When Ga4Al3As7 (gallium aluminum arsenide) (C2) (C2 chemical order, 62% hetero-pairs) is calculated with SevenNet-0+D3(BJ) (machine-learned potential), the min. optical phonon freq. at Γ (imag. as negative) is 73.20 1/cm.
We ran PET-OMat-S (machine-learned potential) on Ru2CuAl4 intermetallic (I4/mmm) and found that its min. optical phonon freq. at Γ (imag. as negative) is 101.8 1/cm.